Task: estimate the DFT-r2SCAN result for a (10-12) grain boundary in Ru with O in hole 1 and O for its roomy atom.
Answer: per-defect segregation energy -1.51 eV, grain-boundary energy γGB -1.82 J m⁻², excess volume Vex 1.19 Å and specific GB resistivity γ 0.885 fΩ m²

Task: estimate the r2SCAN (on a learned potential's structure, mesh ang: 32) result for the C-segregated Σ3(111) Mo GB (2-fold cell, interstitial site 2).
Answer: per-defect segregation energy -2.26 eV and grain-boundary energy γGB 1.03 J m⁻²

Task: estimate the r2SCAN (on a learned potential's structure, mesh ang: 32) result for a Σ13(510) Mo grain boundary with O substituted at the tight site.
Answer: per-defect segregation energy -1.55 eV and grain-boundary energy γGB 0.98 J m⁻²